Simulation summary

| Compound | Space group | Case | Theory | Result |
|---|---|---|---|---|
| orthorhombic HfZr₅Ti₄Si₆ | Amm2 | biaxially strained by +1% in the (001) plane | revPBE | density of states within about 0.4 eV of the Fermi level 0.612 states/eV per atom |
| rhombohedral RuCo₂Ni₂Si₁₀ | R3̄m | - | PBEsol | density of states within about 0.4 eV of the Fermi level 0.258 states/eV per atom |
| trigonal Sn₂Si₄C₅Ge | P3m1 | under biaxial strain of +2% in the (0001) plane, other dimensions fixed | rev-vdW-DF2 | density of states within about 0.4 eV of the Fermi level 0.174 states/eV per atom; energy relative to the unstrained cell 12.43 meV/atom; mean in-plane stress, positive in tension 6.840 GPa |
| trigonal Ta₂Nb₅VN₈ | P3m1 | at 3 gigapascals | PBE | density of states within about 0.4 eV of the Fermi level 0.401 states/eV per atom |
| monoclinic AlP₂N₃ | C2/m | biaxially strained by +1% in the (001) plane | vdW-DF-C09 | density of states within about 0.4 eV of the Fermi level 0.151 states/eV per atom |
| monoclinic WCr₃O₈ | Pm | biaxially strained by -1.5% in the (001) plane | optB88-vdW | density of states within about 0.4 eV of the Fermi level 0.334 states/eV per atom; spin polarisation near the Fermi level 78.12 %; largest spin moment on one atom 2.550 μB |
| monoclinic WGeSi | C2/m | biaxially strained by -1.2% in the (010) plane | r2SCAN | density of states within about 0.4 eV of the Fermi level 0.143 states/eV per atom; energy relative to the unstrained cell 6.486 meV/atom; mean in-plane stress, positive in tension -6.046 GPa |
| Mg7MnAs4 | P-42m | at 3 GPa | LDA | density of states within about 0.4 eV of the Fermi level 0.507 states/eV per atom; spin polarisation near the Fermi level -26.81 %; largest spin moment on one atom 3.546 μB |
| MnFe2Pd4Ni5 | Pmmm | - | PBEsol | density of states within about 0.4 eV of the Fermi level 0.754 states/eV per atom; spin polarisation near the Fermi level -44.11 %; largest spin moment on one atom 3.630 μB |
| rhombohedral Zr₃O | R32 | ε_[112̄0] = -3%, uniaxial | vdW-DF-cx | density of states within about 0.4 eV of the Fermi level 0.633 states/eV per atom |
| hexagonal pentamolybdenum trisilicide | P6₃/mcm | -3% [0001] uniaxial strain, lateral dimensions fixed | r2SCAN | density of states within about 0.4 eV of the Fermi level 0.732 states/eV per atom; energy relative to the unstrained cell 19.31 meV/atom; uniaxial stress, positive in tension -14.45 GPa |
| monoclinic MoTiN₂ | C2 | - | PBE | density of states within about 0.4 eV of the Fermi level 0.478 states/eV per atom |